Task: estimate the MACE-MPA-0+D3(BJ) (machine-learned potential) result for K2SeCl2Br4 in I4/m.
Answer: cell volume per atom 30.5 A^3/atom

Q: What does revM11 give for MgSn$_{2}$Cl$_{6}$ in C2/m, No. 12?
A: The calculated minimum direct band gap is 9.072 eV.

Q: What does TM give for FeCo$_{4}$Pt in F$\bar{4}$3m, No. 216 (using the NbCo$_{4}$Pt cell parameters)?
A: The magnetic moment is 1.73 μB per atom.

Task: estimate the r²SCAN-L result for Nb$_{3}$B$_{4}$ in Immm, No. 71.
Answer: density of states N(E) averaged over approximately E$_{F}$ ± 0.2 eV 0.301 states/eV per atom